Calculated properties

Formula; Case; Functional; Remark; Fractional contribution of the defect's nitrogen atom to the kinetic energy of the mode; Kinetic energy fraction of the mode localized on a Ga neighbor at 2.06 Å from the defect N; Angle between ⟨100⟩ and the displacement of the defect N atom [degrees]
cubic gallium(III) arsenide; Ga–N complex (GaAs–NAs), charge 0, Cs symmetry, local vibrational mode: the 3rd highest of 3; r²SCAN; "the ground state's spin is unsure; another spin is lower in r2SCAN"; 0.94; 0.02; 26